MnHfGe [P-62m] was studied in r²SCAN, where its net magnetization equals 0.9 μB per atom.
Within r²SCAN+U+rVV10, TiSc2O5 [Cmc21] is found to have a BTE-calculated LTC along the a axis at 300 K using r2SCAN+U of 10.00 W/mK, a b-axis lattice thermal conductivity κ_l at T = 300 K from Boltzmann transport theory at the r²SCAN+U level of 8.06 W/mK, a κ_L along c at 300 K (r2SCAN+U, phonon BTE) of 10.05 W/mK, a r2SCAN+U BTE 4ph share of heat-carrying phonon scattering at T = 300 K of 10.1 %, a phonon mean free path at 50% cumulative lattice thermal conductivity at 300 K (BTE, r2SCAN+U) of 49.5 nm and a directionally averaged isotopically pure lattice thermal conductivity κ_lat at 300 K from the Boltzmann transport equation with r²SCAN+U of 9.38 W/mK.
Within r²SCAN, the (010) face of MnC6H2O4N2·2H2O [P-1] is found to have a γ_surf of 0.2 J m⁻².
CrCaO3 [Pnma] was studied in r²SCAN+U, where its bulk elastic modulus equals 196 GPa. As measured, CrCaO3 (Pnma) has a bulk modulus of 189 GPa (perovskite, 298 K, high-pressure x-ray diffraction).
Within HSE, Ag2PdS [Cmcm] is found to have a computed E_gap of 0.0 eV.
Within r²SCAN+rVV10, BaCdF4 [I41/amd] is found to have a computed E_gap of 4.8 eV.
NdScGe [I4/mmm] was studied in r²SCAN, where its G equals 48 GPa and its modulus of elasticity equals 118 GPa.
Within r²SCAN, MgBeSn2P4 [I-4] is found to have a max. principal κ_L (300 K, BTE, r2SCAN) of 20.93 W/mK, an isotopically pure average lattice thermal conductivity at 300 K (r2SCAN, BTE) of 22.52 W/mK, a relative weight of four-phonon processes in the scattering of heat-conducting phonons at 300 K (r2SCAN Boltzmann transport) of 6.1 %, a mean free path above which phonons carry half of the heat at 300 K (Boltzmann transport, r²SCAN) of 281.4 nm, a lattice contribution to the thermal conductivity along a at 300 K (Boltzmann transport, r2SCAN functional) of 20.93 W/mK and a r2SCAN lattice thermal conductivity κ_L in the b direction at 300 K from the phonon Boltzmann equation of 20.93 W/mK.